We ran r2SCAN on hexagonal WNi3 (space group P63/mmc) and found that its bulk elastic modulus is 265 GPa.
When rhombohedral Na3SmBr6 (space group R-3) is calculated with HSE06 (remark: 4f levels left out), the calculated minimum direct band gap is 5.69 eV.
When forsterite (Mg2SiO4) (space group Pnma) (gap: G0W0) is calculated with the Bethe-Salpeter equation (on r²SCAN's bands, from G0W0's gap), the calculated lowest dipole-allowed excitonic transition energy (using the G_0W_0 gap) is 8.14 eV.
We ran r²SCAN+U on tetragonal Cs2CaCrF6 (space group I4/mmm) (remark: the magnetic order is undecided) and found that its max. atomic moment is 3.13 Bohr magnetons, its μ_0M is 0.27 T and its energy by which FM order is favored over the best competing order is 0.0 meV per magnetic atom.
When MgZnS2 (space group R-3m) is calculated with r²SCAN+rVV10, the enthalpy of formation is -1.2 eV atom⁻¹.
We ran r2SCAN on hexagonal Hf3Ta2Si3B (space group P63/mcm) and found that its magnetic moment per atom is 0.0 μ_B/atom.
We ran PBE on cubic K2RuCl6 (space group Fm-3m) and found that its enthalpy of formation is -1.3 eV atom⁻¹.
We ran r²SCAN+U on orthorhombic Cs2FeSnF6 (space group Immm) and found that its crystal density is 5.07 g/cm^3 and its formation energy with respect to competing phases is 65 meV/atom.
When orthorhombic Mn5CoGa2 (space group Amm2) is calculated with r2SCAN, the crystal density is 7.12 g/cm^3, the cohesion energy is 3.49 eV atom⁻¹ and the N(E_F) is 0.60 per eV per atom.
We ran PBE on tetragonal Ta2MnCo4Ir (space group P4/mmm) and found that its max. atomic moment is 2.04 Bohr magnetons, its μ_0M is 0.00 T, its Fermi-level spin polarization magnitude is 0.0 % and its energy by which FM order is favored over the best competing order is -36 meV per magnetic atom.
Experimentally, CdIn2Se4 (tetragonal pseudocubic, P-42m) has a density of 5.54 g/cm³. Experimentally, CdIn2Se4 (β) has a smallest direct gap of 1.49 eV (300 K, unpolarized, absorption). We ran HSE06 on spinel CdIn2Se4 and found that its calculated minimum direct band gap is 1.21 eV and its crystal density is 5.85 g/cm^3.
When tetragonal Ac2Al2VO7Br (space group P4bm) is calculated with r²SCAN+U, the magnetic moment per atom is 0.0 μ_B/atom.